First-principles data

At the HSE06@PBE level, ordered Cd0.5Zn0.5Te in Cm shows a computed bandgap of 1.62 eV.
According to HSE06, rock salt PbSe has a computed bandgap of 0.65 eV. When it is measured, the band gap is 0.27 eV (halite).
According to RPBE, ordered In0.5Al0.5Sb in P3m1 (+1% biaxial strain in the (0001) plane) (remark: doubtful: the gap is so narrow that the bands may be crossed or inverted) has a computed bandgap of 0.04 eV.
At the PBE+D3(BJ)+SOC level, LiPb in P-6m2 shows a computed bandgap of 0.00 eV.
At the HSE06@PBE level, ordered Hf0.75Zr0.25Se2 in P-42m shows a computed bandgap of 1.23 eV.
At the HSE06@PBE level, ordered Hf0.5Zr0.5O2 in P-4m2 (+2% biaxial strain in the (001) plane, other dimensions held) shows a computed bandgap of 5.96 eV.
According to PBE0, Li8TiO6 in R-3 has a computed bandgap of 5.71 eV.
According to GW (G₀W₀@PBE), Cd4SSeTe2 in P3m1 has a computed bandgap of 0.71 eV.